Simulation summary

* alpha-Ga2O3 (space group R-3c), B on Ga's site, charge +4, B relaxed off the site, no free-carrier scattering, 1e20 defects/cm³, averaged over directions: PBEsol (partly with r2SCAN force constants) + T-matrix and Boltzmann transport (remark: the same calculation in r2SCAN missed its lab check on dopants that give free carriers; the defect's scattering is probably a little low; rough, as an atom is too loosely held to be harmonic) reduction in lattice thermal conductivity at 300 K 41 %, excess thermal resistivity at 300 K 46 m K/kW